scalar-relativistic r²SCAN run on isolated Ca⁰–Ba⁰ atom pair, unrestricted formalism, lowest electronic state obtained finished: ⟨S²⟩ at 1.3 Å = 6.01, ⟨S²⟩ at 1.4 Å = 6.01, ⟨S²⟩ at 1.5 Å = 2.22, ⟨S²⟩ at 1.6 Å = 2.07, ⟨S²⟩ at 1.8 Å = 2.01, ⟨S²⟩ at 2 Å = 2.02
scalar-relativistic r²SCAN run on isolated Co⁰–Pt⁰ atom pair, unrestricted formalism, lowest electronic state obtained finished: ⟨S²⟩ at 0.8 Å = 3.76, ⟨S²⟩ at 0.9 Å = 3.76, ⟨S²⟩ at 1 Å = 3.75, ⟨S²⟩ at 1.1 Å = 3.75, ⟨S²⟩ at 1.2 Å = 3.75, ⟨S²⟩ at 1.3 Å = 3.76
scalar-relativistic r²SCAN run on isolated Be⁰–S⁰ atom pair, unrestricted formalism, lowest electronic state obtained finished: ⟨S²⟩ at 0.07 Å = 2.00, ⟨S²⟩ at 0.1 Å = 2.00, ⟨S²⟩ at 0.125 Å = 2.00, ⟨S²⟩ at 0.15 Å = 2.00, ⟨S²⟩ at 0.2 Å = 0.00, ⟨S²⟩ at 0.25 Å = 0.00
scalar-relativistic r²SCAN run on isolated As⁰–Te⁰ atom pair, unrestricted formalism, lowest electronic state obtained finished: ⟨S²⟩ at 0.8 Å = 0.78, ⟨S²⟩ at 0.9 Å = 0.77, ⟨S²⟩ at 1 Å = 0.76, ⟨S²⟩ at 1.1 Å = 0.76, ⟨S²⟩ at 1.2 Å = 0.76, ⟨S²⟩ at 1.3 Å = 0.76
scalar-relativistic r²SCAN run on isolated Sn⁰–Bi⁰ atom pair, unrestricted formalism, lowest electronic state obtained finished: ⟨S²⟩ at 0.4 Å = 3.76, ⟨S²⟩ at 0.45 Å = 3.76, ⟨S²⟩ at 0.5 Å = 0.75, ⟨S²⟩ at 0.6 Å = 3.76, ⟨S²⟩ at 0.7 Å = 3.76, ⟨S²⟩ at 0.8 Å = 3.76
scalar-relativistic r²SCAN run on isolated C⁰–Na⁰ atom pair, unrestricted formalism, lowest electronic state obtained finished: ⟨S²⟩ at 0.7 Å = 3.76, ⟨S²⟩ at 0.8 Å = 0.77, ⟨S²⟩ at 0.9 Å = 0.77, ⟨S²⟩ at 1 Å = 0.76, ⟨S²⟩ at 1.1 Å = 0.76, ⟨S²⟩ at 1.2 Å = 0.76
scalar-relativistic r²SCAN run on isolated Cu⁰–Xe⁰ atom pair, unrestricted formalism, lowest electronic state obtained finished: ⟨S²⟩ at 1.3 Å = 0.75, ⟨S²⟩ at 1.4 Å = 0.75, ⟨S²⟩ at 1.5 Å = 0.75, ⟨S²⟩ at 1.6 Å = 0.75, ⟨S²⟩ at 1.8 Å = 0.75, ⟨S²⟩ at 2 Å = 0.76
scalar-relativistic r²SCAN run on isolated Cr⁰–Tl⁰ atom pair, unrestricted formalism, lowest electronic state obtained finished: ⟨S²⟩ at 1.3 Å = 15.76, ⟨S²⟩ at 1.4 Å = 5.04, ⟨S²⟩ at 1.5 Å = 4.88, ⟨S²⟩ at 1.6 Å = 9.24, ⟨S²⟩ at 1.8 Å = 9.27, ⟨S²⟩ at 2 Å = 9.35
scalar-relativistic r²SCAN run on isolated Ge⁰–Re⁰ atom pair, unrestricted formalism, lowest electronic state obtained finished: ⟨S²⟩ at 0.35 Å = 0.75, ⟨S²⟩ at 0.4 Å = 0.75, ⟨S²⟩ at 0.45 Å = 0.76, ⟨S²⟩ at 0.5 Å = 0.75, ⟨S²⟩ at 0.6 Å = 0.75, ⟨S²⟩ at 0.7 Å = 0.75
scalar-relativistic r²SCAN run on an isolated pair of neutral Rb and Xe atoms, lowest electronic state found, spin-unrestricted finished: ⟨S²⟩ at 0.7 Å = 0.75, ⟨S²⟩ at 0.8 Å = 0.75, ⟨S²⟩ at 0.9 Å = 0.75, ⟨S²⟩ at 1 Å = 0.75, ⟨S²⟩ at 1.1 Å = 3.76, ⟨S²⟩ at 1.2 Å = 3.76
scalar-relativistic r²SCAN run on isolated Ir⁰–Tl⁰ atom pair, unrestricted formalism, lowest electronic state obtained finished: ⟨S²⟩ at 1 Å = 0.00, ⟨S²⟩ at 1.1 Å = 0.00, ⟨S²⟩ at 1.2 Å = 0.19, ⟨S²⟩ at 1.3 Å = 0.00, ⟨S²⟩ at 1.4 Å = 0.00, ⟨S²⟩ at 1.5 Å = 0.00
scalar-relativistic r²SCAN run on an isolated pair of neutral S and Hf atoms, lowest electronic state found, spin-unrestricted finished: ⟨S²⟩ at 1.2 Å = 6.01, ⟨S²⟩ at 1.3 Å = 2.34, ⟨S²⟩ at 1.4 Å = 0.58, ⟨S²⟩ at 1.5 Å = 0.49, ⟨S²⟩ at 1.6 Å = 0.46, ⟨S²⟩ at 1.8 Å = 0.48
scalar-relativistic r²SCAN run on isolated Se⁰–Hf⁰ atom pair, unrestricted formalism, lowest electronic state obtained finished: ⟨S²⟩ at 1.4 Å = 2.01, ⟨S²⟩ at 1.5 Å = 0.68, ⟨S²⟩ at 1.6 Å = 0.59, ⟨S²⟩ at 1.8 Å = 0.53, ⟨S²⟩ at 2 Å = 0.57, ⟨S²⟩ at 2.2 Å = 0.62
scalar-relativistic r²SCAN run on an isolated pair of neutral He and Co atoms, lowest electronic state found, spin-unrestricted finished: ⟨S²⟩ at 0.25 Å = 0.75, ⟨S²⟩ at 0.3 Å = 0.75, ⟨S²⟩ at 0.35 Å = 0.75, ⟨S²⟩ at 0.4 Å = 0.75, ⟨S²⟩ at 0.45 Å = 0.75, ⟨S²⟩ at 0.5 Å = 0.75
scalar-relativistic r²SCAN run on isolated Be⁰–Ni⁰ atom pair, unrestricted formalism, lowest electronic state obtained finished: ⟨S²⟩ at 1.4 Å = 0.00, ⟨S²⟩ at 1.5 Å = 0.00, ⟨S²⟩ at 1.6 Å = 0.00
scalar-relativistic r²SCAN run on an isolated pair of neutral Ti and Mn atoms, lowest electronic state found, spin-unrestricted finished: ⟨S²⟩ at 0.2 Å = 3.76, ⟨S²⟩ at 0.25 Å = 0.76, ⟨S²⟩ at 0.3 Å = 0.77, ⟨S²⟩ at 0.35 Å = 0.77, ⟨S²⟩ at 0.4 Å = 3.75, ⟨S²⟩ at 0.45 Å = 3.75